Calculated properties

Formula  Space group  Case  Functional  Remark  Result
layer of adsorbed C₂H₅ on aluminum-terminated Al₃Ta (110)  -  A = 1.4 nm²  rev-vdW-DF2  may be far too high, as forms that rebuild the surface were set aside  Φ(θ = 8.6 nm⁻²) 4.20 eV; mean net charge per adsorbate from Bader analysis, coverage 8.6 per nm² -0.66 e
Cu(100) with 5.9×10¹⁴ Cl/cm² on its terrace  -  etch step *CuCl + *Cl → CuCl2(g) (the Cu is an adatom, and takes Cl from the terrace), cell area 1.01 nm²  RPBE//r2SCAN+rVV10  not checked against measurements; the open-shell product is less sure  reaction energy including product desorption 1.33 eV; desorption energy of the gaseous reaction product 1.76 eV
isolated system of one neutral technetium atom and one neutral gold atom  -  lowest state found, impact parameter b = 0, vs. Ecm  scalar-relativistic LDA  not checked against measurements  classical turning point at 1 eV 1.894 Å; classical turning point at 3 eV 1.818 Å; classical turning point at 10 eV 1.661 Å; classical turning point at 30 eV 1.452 Å; classical turning point at 100 eV 1.197 Å; classical turning point at 300 eV 0.967 Å
dissociative electron attachment to gas-phase GaH₃(AsH₃) yielding H⁻ and GaH₂(AsH₃)  -  -  r2SCAN-D4//ωB97X-D3(BJ)  not checked against measurements  thermochemical threshold at 0 K 2.63 eV
amorphous Al₂O₃/amorphous In₃GaZn₂O₈ heterostructure  -  Al atom (bonded to 4 O at 1.74 to 1.82 Å; 4.8 Å from the defect's centre; 0.3 Å into the amorphous In3GaZn2O8 from the interface) at an O vacancy with added NH (charge +3; spin moment 1 μB; 1.0 Å into the amorphous In3GaZn2O8 from the interface) in a stack  HSE06 ΔSCF  atoms' shifts narrowly missed their lab check; one small model of the interface; the mean of any spin-split line; includes a wider rearrangement of the stack; atoms move off their sites; the frozen core made Al's shifts 12% off in test molecules  Al 2p chemical shift relative to the same atom in the absence of the defect 0.58 eV
amorphous Al2O3 with 7.2 OH per nm²  -  Mo(CO)6 adsorbed on a full inhibitor layer of aniline (bound by aniline + OH* → C6H6N* + H2O; 4.5 per nm²), 1.11 nm² cell, gas at 10 Pa  transition-state theory on rev-vdW-DF2//r2SCAN+rVV10  not checked against measurements; one patch of a glass that a learned potential made; the slab has a lower form; with estimated vibrations  log10(equilibrium coverage) of the molecularly adsorbed species at 250 °C, as a fraction of sites and with reactions neglected -10.6
GaP (gallium phosphide)  F4̄3m  Te substituting for P at the (110) antiphase boundary, after a lateral shift from the ideal structure, charge state +1  r2SCAN (VASP)  not checked against measurements; the reference site may not be converged  ΔE_seg (site adjacent to the fault plane, nearest position, negative = segregation favored) 0.282 eV; minimum segregation energy among sites near the fault, negative if attractive -0.012 eV
short-circuited metal-ferroelectric-metal capacitor with (001)-oriented Pca21 Hf₀.₅Zr₀.₅O₂ and RuAl(110) electrodes  -  8 cation planes thick, ordered alloy, CsCl-type RuAl strained to fit the film, abrupt single-domain model, polarization counted from cubic fluorite, polarized from bottom to top, with one O moved from the film's outermost layer into the electrode at the bottom interface, one per 79 Å², neutral cell  r2SCAN+rVV10  not checked against measurements; an unfinished lab check has two electrodes in the wrong order  energy to remove that O from the film and insert it into the electrode 2.26 eV
SrHg₂Sn₂  C2/m  r2SCAN-optimized geometry with lattice parameters b < c < a  LAK + Boltzmann transport with a constant mean free path  the same calculation in r2SCAN missed its lab check  single-band carrier concentration at 295 K from the absolute value of the mean RH 3.11 ×10²² cm⁻³; Hall mobility per nanometre of carrier mean free path (T = 295 K) 0.455 cm²/(V s)
gas-phase dissociation NbO(OMe)3⁺ → NbO(OMe)2 + OCH3⁺ (rearranged)  -  -  ωB97M-V//ωB97X-D3(BJ)  not checked against measurements  D(0 K) 2.21 eV
isolated slab with 5 metal-atom layers built from bulk ferroelectric Pca21 ZrO₂ in the (111) orientation  -  c as the polar axis, unpassivated  r2SCAN+rVV10  not checked against measurements  average metal–oxygen bond distance for O bonded to 2 cations at the positively poled surface 2.01 Å; mean Bader charge of 2-coordinate oxygen at the positively polarised face -1.27 e; average metal–oxygen bond distance for O bonded to 3 cations at the positively poled surface 2.18 Å; mean Bader charge of 3-coordinate oxygen at the positively polarised face -1.34 e; average metal–oxygen bond distance for O bonded to 4 cations at the positively poled surface 2.23 Å; mean Bader charge of 4-coordinate oxygen at the positively polarised face -1.37 e
gas-phase reaction SiCl2(CH3)2 → SiClCH3 + CH3Cl  -  -  PBE0-D3(BJ)  not checked against measurements  ΔrH(298 K) 373.2 kJ/mol; reaction entropy ΔS at T = 298 K and p = 1 bar 171 J/(mol K)
substitutional B–Sc pair on Al sites at the 180° (101̄0) domain wall of wurtzite AlN  -  zigzag inversion domain boundary IDB*, charge state 0, defect at fractional coordinates (0.333, 0.667, 0) and (-0.333, 0.333, -0.5) of the non-polar parent cell, one defect per 93 Å² of wall  LDA on r2SCAN+rVV10 geometries  not checked against measurements  defect-to-DW binding energy (positive means attraction) 0.126 eV; magnitude of the defect energy difference between the two domains 0.082 eV
NH₂-terminated AlN(0001) with NH₃ replacing NH₂ on one in four of the top Al atoms  -  F atom (in CHF2; bonded to C; accepting 2 H bonds from N; one of 2 alike) of reacted CF2 (turned into CHF2 (with H from the slab, on N)), surface concentration Γ = 1.00 nm⁻²  r2SCAN ΔSCF on r2SCAN+rVV10 geometries  its lab check passed, but had no case like this; the slab has an unscreened polarization field; the slab's own field lowers the top's lines by roughly 0.55 eV against the substrate's; other products may be lower  F 1s XPS peak position on a binding-energy scale zeroed at the adsorbate-free surface's vacuum level and calibrated with one measured line 690.35 eV
aqueous cleavage of the Si-H bond of Si(OSiH3)3-H (a cluster model of silicon's native oxide) by two HF  -  3 more waters included explicitly, 1 mol dm⁻³ etchant with its components already associated, proceeds associatively  PBE0-D3(BJ)/SMD//B3LYP-D4  this method missed its lab check  Gibbs free energy barrier at 25 °C (largest rise from the reactants or any preceding minimum) 91.6 kJ/mol; base-10 logarithm of the per-bond Eyring rate in s⁻¹ at 25 °C and a pre-associated etchant concentration of 1 mol L⁻¹ -3.2
β-silicon nitride  -  nearest-neighbor B_Si–C_N pair, charge +2, on the N site with 3 Si at 1.73 Å, atom: N with 1 C at 1.35 Å and 2 Si at 1.87 to 1.89 Å, 1.3 Å from the defect  PBEsol ΔSCF on r2SCAN geometries  such values missed their lab check; less sure, as charge may have moved towards the hole  N 1s core-level shift relative to the same site in the perfect crystal 2.83 eV; N 1s binding energy minus its site-averaged value in the defect-free lattice 2.55 eV
missing oxygen atom in amorphous In-Ga-Zn oxide with In, Ga and Zn in the atomic ratio 1:1:4  -  avg. over sites  HSE06  a learned potential made the glass; not checked against measurements; the RPA puts such levels lower in energy; some of its traps are shallow in r2SCAN, and may ionise in a larger cell  transition level ε(2+/0) measured down from the CBM -0.01 eV; Ec − E(+2/0), both charge states taken after any downhill hop -0.15 eV; +2/0 transition level below the conduction band, with both charges kept at one site 0.18 eV
Ru(0001) (clean surface)  -  MoO2Cl2 adsorbed on a full inhibitor layer of bis(dimethylamino)dimethylsilane (bound by SiMe2(NMe2)2 → SiC6H17N2* + ½ H2; 1.9 per nm²), less one molecule per cell,, in-plane cell area 1.57 nm², pressure of the gas 10 Pa  transition-state theory on r2SCAN+rVV10  not checked against measurements; with estimated vibrations  log10(equilibrium coverage) of the molecularly adsorbed species at 400 °C, as a fraction of sites and with reactions neglected 0.0
gaseous Mn(OH)⁻  -  sextet, anion of: hydroxomanganese  ωB97X-D3(BJ)  -  ZPE correction 0.299 eV
the gas-phase ion-pair formation e⁻ + Si(O)H → SiO⁺ + H⁻ + e⁻  -  -  ωB97M-V//ωB97X-D3(BJ)  not checked against measurements  thermochemical threshold at 0 K 11.55 eV
MoOI(ads) on Mo(321)  -  -  rev-vdW-DF2  this method missed its lab check on binding energies  Gibbs free energy change on adsorption (harmonic) at 200 °C and 10 Pa -6.07 eV; Gibbs free energy change on adsorption (harmonic) at 300 °C and 10 Pa -5.77 eV; Gibbs free energy change on adsorption (harmonic) at 400 °C and 10 Pa -5.48 eV
antipolar orthorhombic (Pbca) ZrO2 with Lu on 6.25% of the cation sites and Nb on 6.25% of the cation sites  -  stress-free, one quasi-random Zr28Lu2Nb2O64 cell  PBEsol  not checked against measurements  shortest lattice parameter of the pseudocubic cell 5.021 Å; intermediate pseudocubic lattice parameter 5.073 Å; longest pseudocubic lattice parameter 5.246 Å
the CsCl-type NiAl(110) / 12.1 N atoms per nm² / CsCl-type NiAl(110) junction  -  listed from the bottom up, close-packed rows parallel  r2SCAN + Landauer transport  this method missed its lab check on sharp joins of pure metals; an idealized interface; it has moments that may be an artifact; a lower structure may exist  spin-resolved specific resistance (spin up) 6.54 fΩ m²; AR_↓ 7.41 fΩ m²
F-covered monoclinic HfO₂(1̄11), 18.3 F atoms/nm²  -  ligand transfer F* + SiHCl(CH3)2 → Cl* + SiHF(CH3)2, which hands Cl to a top Hf atom (originally bonded to 5 F and 3 O), cell area 1.31 nm²  transition-state theory on RPBE//r2SCAN+rVV10  r2SCAN+rVV10 missed its lab check on barriers; a lower path may exist; the starting site has a lower form; the surface is metastable, as it has a lower form  log10 of the pseudo-first-order rate constant in s⁻¹ per free site, from the gas at 1 Torr and 150 °C -26.5; log10 of the pseudo-first-order rate constant in s⁻¹ per free site, from the gas at 1 Torr and 250 °C -21.4; log10 of the pseudo-first-order rate constant in s⁻¹ per free site, from the gas at 1 Torr and 350 °C -17.8